First-principles data

SiF(CH3)2* → SiFCH3* + CH3* on Ru(0001)
functional: RPBE//rev-vdW-DF2
remark: not checked against measurements
reaction energy (each species adsorbed separately): -0.35 eV

splitting of surface-bound Si2H6 into 2 surface-bound SiH3 fragments on molybdenum(110) with a pre-existing chlorine coverage of 8.9 atoms per nm², cell cross-section 1.12 nm^2
functional: r²SCAN+rVV10//rev-vdW-DF2
remark: not checked against measurements; an adsorbed state may be short-lived; the layer rearranges into a higher form than its reference, and a lower one may exist
reaction energy (each species adsorbed separately): 0.17 eV

loss of a C atom from CNH2* to the Ir(111) surface, leaving NH2* + C*
functional: optB88-vdW//rev-vdW-DF2
remark: not checked against measurements
reaction energy (each species adsorbed separately): 0.45 eV

hydroxylated monoclinic ZrO2(-111), with 4.5 bridging OH per nm², reaction O-H* + Hf(NMe2)4 → O-Hf(NMe2)3* + HNMe2 (Hf(NMe2)4 = tetrakis(dimethylamido)hafnium) at a full inhibitor layer of butanethiol (bound by BuSH + OH* → C4H9S* + H2O; 3.0 per nm²), less one molecule per cell,, 1.33 nm² cell
functional: optB88-vdW//r²SCAN+rVV10
remark: not checked against measurements; the separated products may be too high
reaction energy (from the separated reactants to the separated products): -0.92 eV

reaction Mo((CH3)3CN)2(N(CH3)2)2* → Mo((CH3)3CN)2(N(CH3)2)* + N(CH3)2* on Mo/N-terminated β-Mo2N(001)
functional: RPBE//rev-vdW-DF2
remark: this method puts whole depositions too far uphill; the program warned about an electronic state
reaction energy (each species adsorbed separately): -0.64 eV

a-HfO2 (6.7 OH/nm²), reaction Hf(NMe2)4 → HfC8H24N4(H)* (in which the surface's O-H bond parts, with what it took from the surface in brackets; Hf(NMe2)4 = tetrakis(dimethylamido)hafnium) at a full inhibitor layer of 3-hexyne (bound by hexyne + H* → C6H11*; 2.5 per nm²), less one molecule per cell,, simulation cell cross-section 1.19 nm²
functional: HSE06-D3(BJ)//r²SCAN+rVV10
remark: not checked against measurements; one patch of a glass that a learned potential made
reaction energy (from the separated reactants to the adsorbed products): -1.71 eV

clean W(110), reaction [O]* + Mo(CO)6 → [O]Mo(CO)5* + CO at a full inhibitor layer of CF3COOH (bound by CF3COOH → C2OF3* + O* + ½ H2; 3.4 per nm²), less one molecule per cell,, simulation cell cross-section 1.48 nm²
functional: rev-vdW-DF2//r²SCAN+rVV10
remark: not checked against measurements
reaction energy (from the separated reactants to the separated products): 0.02 eV

a-SiO2 (4.1 OH/nm²), reaction Ru(tmm)(CO)3 → Ru(tmm)(CO)2* + CO (Ru(tmm)(CO)3 = tricarbonyl(trimethylenemethane)ruthenium) at a full inhibitor layer of 2,2,6,6-tetramethyl-3,5-heptanedione (enol) (bound by Hthd + OH* → C11H19O2* + H2O; 1.4 per nm²), simulation cell cross-section 1.45 nm²
functional: rev-vdW-DF2//r²SCAN+rVV10
remark: not checked against measurements; one patch of a glass that a learned potential made; the reference layer relaxed to a lower form; the separated products may be too high; the slab has a lower form
reaction energy (from the separated reactants to the separated products): 1.58 eV

otherwise clean Si(001)-2×1, reaction AsH* → As* + H* (decomposition of an adsorbed fragment; the group's H moves to a surface Si atom that is two bonds from its site) bridging the two atoms of one dimer (Si and Si), 2.36 nm² cell
functional: r²SCAN+rVV10
remark: not checked against measurements; its electronic state is in doubt; the path was followed in a higher electronic state
reaction energy: -0.27 eV

Al(CH3CH(CH2)CH3)(CH3O)(ad) dissociation to Al(CH3O)(ad) + CH3CH(CH2)CH3(ad) over Al3Ta(110) (Al termination)
functional: RPBE//rev-vdW-DF2
remark: this method puts whole depositions too far uphill
reaction energy (each species adsorbed separately): 0.85 eV